1. amorphous SiO2 surface bearing 4.1 OH groups per nm², reaction O-H* + MoCl5 → O-MoCl4* + HCl at a full inhibitor layer of octylphosphonic acid (bound by OctPO3H2 + OH* → PC8H18O3* + H2O; 4.1 per nm²), less one molecule per cell,, 1.45 nm² of surface per supercell: optB88-vdW//r2SCAN+rVV10 (remark: not checked against measurements; one patch of a glass that a learned potential made; the reference layer relaxed to a lower form; the slab has a lower form) energy of the adsorbed products relative to the separated reactants -0.93 eV
2. bare TiN(100), reaction Mo(CO)6 → Mo(CO)5* + CO* at a full inhibitor layer of butanoic acid (bound by nPrCOOH → C4H7O2* + ½ H2; 5.6 per nm²), less one molecule per cell,, 1.78 nm² cell: rev-vdW-DF2//r2SCAN+rVV10 (remark: not checked against measurements; a product has no bond to the surface, and might desorb) energy of the adsorbed products relative to the separated reactants 0.92 eV
3. clean W(110), reaction Mo(cht)(CO)3 → C10H7MoO3* + H* (by C-H scission; Mo(cht)(CO)3 = tricarbonyl(cycloheptatriene)molybdenum) at a full inhibitor layer of ethanol (bound by EtOH → C2H5O* + ½ H2; 6.7 per nm²), 1.48 nm² of surface per supercell: r2SCAN+rVV10 (remark: not checked against measurements; a product has no bond to the surface, and might desorb; the inhibitors move aside, over an unknown barrier) energy of the adsorbed products relative to the separated reactants 0.45 eV
4. Mo(110) surface covered by half a monolayer of oxygen on triply coordinated sites in a (2×1) pattern, reaction Ru(tmm)(CO)3 → Ru(tmm)(CO)2* + CO* (Ru(tmm)(CO)3 = tricarbonyl(trimethylenemethane)ruthenium), 1.12 nm² of surface per supercell: r2SCAN+rVV10 (remark: not checked against measurements) energy of the adsorbed products relative to the separated reactants -1.22 eV
5. 2×1 reconstruction of Si(100) with one NH2 and one H coadsorbed on each dimer and NH2 at the same end of every dimer in a row, reaction [C4H9S]* + MoO2Cl2 → Cl* + [C4H9S]MoO2Cl at a full inhibitor layer of butanethiol (bound by BuSH + NH2* → C4H9S* + NH3; 3.4 per nm²), 1.18 nm² of surface per supercell: rev-vdW-DF2//r2SCAN+rVV10 (remark: not checked against measurements) energy of the adsorbed products relative to the separated reactants -0.49 eV, energy of the separated products relative to the separated reactants 0.20 eV
6. hydroxylated hexagonal La2O3(0001), with 10.0 OH per nm², reaction [C4H9S]* + Ru(tmm)(CO)3 → [C4H9S]Ru(tmm)(CO)2* + CO (Ru(tmm)(CO)3 = tricarbonyl(trimethylenemethane)ruthenium) at a full inhibitor layer of butanethiol (bound by BuSH + OH* → C4H9S* + H2O; 5.8 per nm²), less one molecule per cell,, 1.20 nm² cell: optB88-vdW//r2SCAN+rVV10 (remark: not checked against measurements; other bonds change too; the slab has a lower form; the surface has many forms, and lower ones may exist) energy of the adsorbed products relative to the separated reactants 1.67 eV, energy of the separated products relative to the separated reactants 1.71 eV
7. bare TiSi2(001) in the C54 phase, reaction Ru(acac)3 → C15H20O6Ru* + H* (by C-H scission; Ru(acac)3 = tris(acetylacetonato)ruthenium), 1.57 nm² of surface per supercell: r2SCAN+rVV10 (remark: not checked against measurements; other bonds change too; the slab has a lower form) energy of the adsorbed products relative to the separated reactants -5.61 eV
8. aminated (001) surface of monoclinic HfO2 with bridging NH2 and OH densities of 3.8 and 3.8 nm⁻², respectively, reaction N-H* + HfCl4 → N-HfCl3* + HCl at a full inhibitor layer of butanethiol (bound by BuSH + NH2* → C4H9S* + NH3; 3.8 per nm²), less one molecule per cell,, 1.06 nm² of surface per supercell: rev-vdW-DF2//r2SCAN+rVV10 (remark: not checked against measurements; the slab has a lower form) energy of the separated products relative to the separated reactants 0.06 eV
9. amorphous Si3N4 film surface with NH2 and NH site densities of 4.3 and 4.3 nm⁻², respectively, reaction N-H* + Mn(iPr-amd)2 → N-Mn(iPr-amd)* + HiPr-amd (Mn(iPr-amd)2 = bis(N,N'-diisopropylacetamidinato)manganese), 2.33 nm² of surface per supercell: r2SCAN+rVV10 (remark: not checked against measurements; its edge-sharing tetrahedra may be unusually reactive; one patch of a glass that a learned potential made; the slab has a lower form) energy of the adsorbed products relative to the separated reactants -1.33 eV, energy of the separated products relative to the separated reactants -0.03 eV, E(separated products) − E(separated reactants), with the surface annealed -0.14 eV, desorption energy of the gaseous by-product 1.30 eV
10. bare Cu(111), reaction Mo(C6H6)2 → Mo(C6H6)* + C6H6*, 0.88 nm² cell: r2SCAN+rVV10 (remark: not checked against measurements; a structure isn't fully relaxed) energy of the adsorbed products relative to the separated reactants -1.03 eV
11. OH-terminated a-MoO3 (4.1 OH/nm²) as a model for molybdenum native oxide, reaction O-H* + Ru(EtCp)2 → O-Ru(EtCp)* + EtCpH (Ru(EtCp)2 = bis(ethylcyclopentadienyl)ruthenium) at a full inhibitor layer of butylphosphonic acid (bound by BuPO3H2 + OH* → PC4H10O3* + H2O; 3.4 per nm²), less one molecule per cell,, 1.46 nm² of surface per supercell: r2SCAN+rVV10 (remark: not checked against measurements; a spectator ligand has slipped on or left its metal; a structure isn't fully relaxed; one patch of a glass that a learned potential made; the reference layer relaxed to a lower form) energy of the adsorbed products relative to the separated reactants 1.22 eV
12. Cu2O(100), 5.6 bridging OH per nm², as native-oxide model for Cu, with O-WF5* from WF6 + O-H* → O-WF5* + HF, reaction WF5* + H2 → WHF4* + HF, 1.43 nm² of surface per supercell: HSE06-D3(BJ)//r2SCAN+rVV10 (remark: not checked against measurements) energy of the separated products relative to the separated reactants 1.47 eV